DFT results

Ga5Al2As5Sb2 [R3m] by DFT (r2SCAN) => formation enthalpy -0.39 eV/atom
MoRu12 [Im-3], in the MoAl12 lattice by DFT (PBEsol) => DOS within ~0.4 eV of EF 1.351 states/eV per atom
ErNiAs [F-43m] by PET-OMat-S (machine-learned potential) => V/N 18.5 Å^3/atom
CoGa2O6 [Pnnm], spin-polarized, FM by DFT (r2SCAN) => formation enthalpy -1.31 eV/atom
RbK3I4 [Cmmm], in the RbTl3I4 lattice by evGW@r²SCAN => calculated band gap 7.00 eV
TaS2 (tantalum disulfide) [Pa-3] by DFT (PBEsol) (remark: doubtful: it includes the strain energy of another functional's geometry) => total energy with respect to the P-6m2 structure 438.3 meV atom⁻¹
Mg2AlSi2 [Immm] by r²SCAN+D3(BJ) => calculated band gap 0.00 eV
PdPt4Ni3 [I4/mmm], biaxial ε∥ = +1.5%, (110) plane by DFT (PBEsol) => V/N 13.6 Å^3/atom
PbGeSi4N8 [Pm] by GFN1-xTB (tight binding) => incompressibility 137 GPa
Sc5Sb4S [I4/m] by PET-OMat-S (machine-learned potential) => Hill shear modulus 37.40 GPa, E_Hill 94.91 GPa, c11 143.9 GPa, c12 41.86 GPa, c13 22.45 GPa, c33 154.7 GPa
Sc2Ta2BC2 [P1] by DFT (r2SCAN) => formation enthalpy -0.61 eV/atom
In3Te4 [R-3m], under uniaxial strain of -1.5% in the [0001] direction by vdW-DF => DOS within ~0.2 eV of EF 0.210 states/eV per atom
AsFCl2 [Cm], at 2 GPa by optB88-vdW => direction-averaged hole mass mh (harmonic mean) 1.413 m0
HfTi4S10 [P-3m1], -3% biaxial strain in the (0001) plane by MS-PBEl => DOS within ~0.4 eV of EF 0.145 states/eV per atom
MgGaF5 [C2/c], -1.2% biaxial strain in the (100) plane by hybrid DFT (HSE06) => V/N 11.7 Å^3/atom
W5Al2C3 [R-3m] by HSE12s => V/N 12.6 Å^3/atom